DFT results

When the V(110)/wz-Al₀.₇₅Sc₀.₂₅N(0001)/V(110) heterostructure under short-circuit conditions (8 cation planes thick, ordered alloy with zigzag chains of the rarer cation, bcc V strained to fit the film, single domain, planes counted from the interface that the polarization points away from) is calculated with r2SCAN+rVV10 (remark: not checked against measurements; the electrode is strained by up to 5.3%; an interface reacted), the Fermi-level density of states of cation layer 1 is 0.053 per eV per cation, the Fermi-level density of states of cation layer 2 is 0.0041 per eV per cation, the Fermi-level density of states of cation layer 3 is 0.00056 per eV per cation, the Fermi-level density of states of cation layer 4 is 9.7e-05 per eV per cation, the Fermi-level density of states of cation layer 5 is 0.00026 per eV per cation and the Fermi-level density of states of cation layer 6 is 0.0027 per eV per cation.

We ran r2SCAN+rVV10 on the V(111)/wz-AlN(0001)/V(111) heterostructure under short-circuit conditions (8 cation planes thick, bcc V strained to fit the film, abrupt single-domain model, planes counted from the interface that the polarization points away from) (remark: not checked against measurements; an electrode reconstructed) and found that its Fermi-level density of states of cation layer 1 is 0.0087 per eV per cation, its Fermi-level density of states of cation layer 2 is 0.00066 per eV per cation, its Fermi-level density of states of cation layer 3 is 7.9e-05 per eV per cation, its Fermi-level density of states of cation layer 4 is 1.3e-05 per eV per cation, its Fermi-level density of states of cation layer 5 is 5.8e-05 per eV per cation and its Fermi-level density of states of cation layer 6 is 0.00046 per eV per cation.

We ran r2SCAN+rVV10 on a ferroelectric Pca2_1 ZrO₂(001) film sandwiched between Ti-terminated TiN(111) electrodes under short-circuit conditions (8 cation planes thick, rock-salt TiN strained to fit the film, abrupt single-domain model, polarization counted from cubic fluorite, with 1/2 O added and 1/2 H added for each outermost cation at its top interface, polarized toward the top interface, planes counted from the interface that the polarization points away from) (remark: not checked against measurements) and found that its Fermi-level density of states of cation layer 1 is 0.25 per eV per cation, its Fermi-level density of states of cation layer 2 is 0.017 per eV per cation, its Fermi-level density of states of cation layer 3 is 0.0021 per eV per cation, its Fermi-level density of states of cation layer 4 is 0.00027 per eV per cation, its Fermi-level density of states of cation layer 5 is 0.00033 per eV per cation and its Fermi-level density of states of cation layer 6 is 0.0034 per eV per cation.

When FE Hf₀.₅Zr₀.₅O₂(111) (Pca2_1) between (111)-oriented platinum plates with no voltage across them (6 cation planes thick, ordered alloy, fcc Pt strained to fit the film, abrupt single-domain model, polarization counted from cubic fluorite, with 1/2 N added for each outermost cation at its top interface, polarized away from the top interface, planes counted from the interface that the polarization points away from) is calculated with r2SCAN+rVV10 (remark: not checked against measurements; an electrode reconstructed), the Fermi-level density of states of cation layer 1 is 0.012 per eV per cation, the Fermi-level density of states of cation layer 2 is 0.00077 per eV per cation, the Fermi-level density of states of cation layer 3 is 4.9e-05 per eV per cation, the Fermi-level density of states of cation layer 4 is 0.00012 per eV per cation, the Fermi-level density of states of cation layer 5 is 0.0023 per eV per cation and the Fermi-level density of states of cation layer 6 is 0.031 per eV per cation.